* TaNbTiN$_{3}$ (P$\bar{6}$2c): PBE (remark: doubtful: it includes the strain energy of another functional's geometry) E$_{f}$ -1.38 eV atom⁻¹
* BiSbS$_{3}$, 2D sheet: PBE+D3(BJ) E$_{f}$ -0.37 eV atom⁻¹
* MgAg2In (Fm-3m): r2SCAN+rVV10 (remark: doubtful: it includes the strain energy of another functional's geometry) E$_{f}$ -0.16 eV atom⁻¹
* AgAlSSe (R3m): r2SCAN E$_{f}$ -0.67 eV atom⁻¹
* Co5Ni2Cu (P3m1): PET-OMat-S (machine-learned potential) E$_{f}$ 0.02 eV atom⁻¹
* Pb$_{2}$Si$_{3}$C$_{3}$Sn$_{2}$ (R3m): SevenNet-0 (machine-learned potential) (remark: doubtful: it includes the strain energy of another functional's geometry) E$_{f}$ 0.33 eV atom⁻¹
* Ag$_{2}$TaNbO$_{6}$ (R$\bar{3}$): PBEsol E$_{f}$ -1.95 eV atom⁻¹
* Ir$_{2}$GeSi (P2$_{1}$/m): r2SCAN (remark: doubtful: it includes the strain energy of another functional's geometry) E$_{f}$ -0.54 eV atom⁻¹
* Pb2InNbO6 (Pmm2): PBE (remark: doubtful: it includes the strain energy of another functional's geometry) E$_{f}$ -1.76 eV atom⁻¹
* Sn6SiO8 (P63mc): PBEsol E$_{f}$ -1.65 eV atom⁻¹
* Mg$_{2}$Co$_{3}$Fe$_{3}$C$_{2}$ (P$\bar{4}$m2): LAK (remark: doubtful: it includes the strain energy of another functional's geometry) E$_{f}$ 0.21 eV atom⁻¹
* Cs2Au2Br5I (Fmm2): PBE E$_{f}$ -0.97 eV atom⁻¹
* Ti3Sb (Pm-3n): r2SCAN (remark: doubtful: it includes the strain energy of another functional's geometry) E$_{f}$ -0.42 eV atom⁻¹
* TaIrO$_{4}$ (Cmmm): PBEsol (remark: doubtful: it includes the strain energy of another functional's geometry) E$_{f}$ -1.83 eV atom⁻¹
* zinc-blende ZnS: PW91 (remark: doubtful: it includes the strain energy of another functional's geometry) E$_{f}$ -0.85 eV atom⁻¹; vs observed: formation enthalpy = -205.98 kJ/mol (sphalerite, 298.15 K)
* Ti$_{5}$Al$_{3}$N$_{8}$ (C2/m): PET-OMat-S (machine-learned potential) E$_{f}$ -1.49 eV atom⁻¹
* ZrSi$_{5}$C$_{6}$ (P31m): PBE E$_{f}$ -0.18 eV atom⁻¹
* Ta$_{2}$NbCo$_{9}$ (R3m): PW91 (remark: doubtful: it includes the strain energy of another functional's geometry) E$_{f}$ -0.22 eV atom⁻¹
* MgSiN$_{2}$ (R3m): r2SCAN E$_{f}$ -0.99 eV atom⁻¹
* Mg$_{8}$S$_{5}$Se$_{3}$ (P3m1): MACE-MPA-0 (machine-learned potential) E$_{f}$ -1.35 eV atom⁻¹
* BaZrIr$_{6}$Si$_{4}$ (P6/mmm): SCAN (remark: doubtful: it includes the strain energy of another functional's geometry) E$_{f}$ -0.74 eV atom⁻¹
* TaP$_{2}$VO$_{10}$ (Amm2): PBEsol E$_{f}$ -2.15 eV atom⁻¹
* rock-salt BP: PET-OMat-S (machine-learned potential) E$_{f}$ 0.61 eV atom⁻¹; vs observed: BP (phase not stated): formation enthalpy = -27.6 kcal/mol (298 K, crystalline, fluorine bomb calorimetry)
* Zn$_{5}$S$_{2}$SeTe$_{2}$ (C222$_{1}$): MACE-MPA-0 (machine-learned potential) E$_{f}$ -0.63 eV atom⁻¹
* MnPtAs (P$\bar{6}$2m), magnetic ordering: ferromagnetic: r2SCAN (remark: doubtful: it includes the strain energy of another functional's geometry) E$_{f}$ -0.36 eV atom⁻¹
* Nb$_{9}$Os$_{4}$Fe$_{2}$ (Cmm2): PBE E$_{f}$ -0.16 eV atom⁻¹
* GeBi$_{2}$Se$_{2}$Te$_{2}$ (Imm2): RPBE (remark: doubtful: it includes the strain energy of another functional's geometry) E$_{f}$ -0.13 eV atom⁻¹
* ZnSiN2 (R3m): optB88-vdW E$_{f}$ -0.60 eV atom⁻¹
* ordered GeS0.25Se0.25Te0.5 (Pm): r2SCAN+rVV10 E$_{f}$ -0.12 eV atom⁻¹
* PdSe2 (Pa-3), started as Pbca: PET-OMat-S (machine-learned potential) (remark: doubtful: it includes the strain energy of another functional's geometry) E$_{f}$ -0.26 eV atom⁻¹
* BiVTe$_{4}$ (P$\bar{6}$m2): PBE+D3(BJ) E$_{f}$ -0.07 eV atom⁻¹
* PtFeBO$_{4}$ (Pnma): PBE+U E$_{f}$ -1.71 eV atom⁻¹